DFT results

orthorhombic ZrMnAl (Amm2)
functional: r²SCAN
energy above hull: 31 meV/atom

cubic Cs2YbInI6 (Fm-3m)
functional: r²SCAN+rVV10
energy above hull: 46 meV/atom

monoclinic Hf4Zn2In5 (P2/m)
functional: r²SCAN
energy above hull: 12 meV/atom

cubic ZnIn2 (Fm-3m)
functional: r²SCAN
energy above hull: 2 meV/atom

hexagonal Ba3Sr2Bi3 (P63/mcm)
functional: r²SCAN+rVV10
energy above hull: 7 meV/atom
cohesive energy: 3.40 eV/atom
formation energy with spin-orbit coupling: -1.106 eV/atom

Zr3CoP2 (P21/m)
functional: r²SCAN
energy above hull: 0.0 meV/atom
cohesive energy: 5.95 eV/atom
states at Fermi level: 0.46 per eV per atom
unenhanced Sommerfeld coefficient: 6.42 mJ/(mol K²)
density: 6.53 g/cm³

Rh5ZnIn4 (P4/mmm)
functional: r²SCAN
energy above hull: 4 meV/atom

trigonal AgCuCoF6 (P-31c)
functional: r²SCAN+U
energy above hull: 18 meV/atom
density: 4.91 g/cm³

orthorhombic Ca4SiN (Cmcm)
functional: r²SCAN+rVV10
energy above hull: 46 meV/atom
cohesive energy: 3.78 eV/atom

monoclinic Sr4PaN4 (C2/m)
functional: r²SCAN+rVV10
energy above hull: 41 meV/atom
cohesive energy: 5.00 eV/atom
density: 5.81 g/cm³
formation energy with spin-orbit coupling: -1.248 eV/atom

Mg2PtIn8 (P4/mmm)
functional: r²SCAN
energy above hull: 70 meV/atom

La6CP2 (P21/c)
functional: r²SCAN+rVV10
energy above hull: 38 meV/atom
cohesive energy: 5.31 eV/atom
states at Fermi level: 0.56 per eV per atom
unenhanced Sommerfeld coefficient: 11.88 mJ/(mol K²)
density: 5.99 g/cm³

KLi2NpI6 (R3)
functional: r²SCAN+rVV10
energy above hull: 51 meV/atom

monoclinic In4Sn (C2/m)
functional: r²SCAN
energy above hull: 62 meV/atom

tetragonal Ba2NiRuSi2 (P-4m2)
functional: r²SCAN+rVV10
energy above hull: 0.0 meV/atom
cohesive energy: 4.85 eV/atom
states at Fermi level: 0.46 per eV per atom
unenhanced Sommerfeld coefficient: 6.42 mJ/(mol K²)
density: 5.10 g/cm³

PrAsSe (P4/nmm)
functional: r²SCAN
energy above hull: 43 meV/atom

monoclinic Ta4MoSe10 (Cm)
functional: r²SCAN+rVV10
energy above hull: 3 meV/atom

rhombohedral Ra2EuBiO6 (R-3)
functional: r²SCAN
energy above hull: 0.0 meV/atom
cohesive energy: 4.86 eV/atom
density: 8.98 g/cm³
formation energy with spin-orbit coupling: -2.379 eV/atom

tetragonal Ca3In12Sn (P4/mmm)
functional: r²SCAN
energy above hull: 58 meV/atom

monoclinic SrCa2Al2 (C2/m)
functional: r²SCAN
energy above hull: 69 meV/atom
cohesive energy: 2.79 eV/atom
states at Fermi level: 0.66 per eV per atom
unenhanced Sommerfeld coefficient: 7.75 mJ/(mol K²)
density: 2.14 g/cm³

Mg4In15Sn (P4/mmm)
functional: r²SCAN
energy above hull: 43 meV/atom

hexagonal Ba5P3 (P63/mcm)
functional: r²SCAN+rVV10
energy above hull: 0.0 meV/atom
cohesive energy: 3.91 eV/atom

monoclinic Na2PbUSe4 (P2/m)
functional: r²SCAN+rVV10
energy above hull: 15 meV/atom

antiperovskite Sm3AlC
functional: r²SCAN
energy above hull: 0.0 meV/atom